Computed values

According to r2SCAN+rVV10, the band of the Ge-H stretch of GeH2 bonded to two Si (the lower in wavenumber of 2 such; one mode per cell) at the reacting site before the step H* + H* → H2(g) (with both atoms from the first of two neighbouring top atoms that aren't dimerised (SiH-H and GeH-H); each site atom also has an outer H) on H-terminated Si(001)-(2×1) (cell covering 2.4 square nanometres) has a harmonic frequency ω of 2083 1/cm, a Morse-corrected vibrational frequency of 2004 1/cm and a harmonic wavenumber after deuteration (H → D) of 1481 1/cm. According to r2SCAN+rVV10, a gain peak (mostly the bend of OH bonded to Si) in the infrared difference spectrum (after less before, reacting groups only, field normal to the surface, 20 cm-1 line width) of the step O-SiH2I* + H2O → O-SiH2(OH)* + HI (earlier: SiH2I2 binds at O-H and loses I as HI) on low-cristobalite SiO2(101) (single-silanol coverage: 4.9 nm⁻²) (cell covering 1.6 square nanometres) (remark: such values missed their lab check in r2SCAN+rVV10; the product may have lower forms) has a harmonic frequency ω of 1112 1/cm.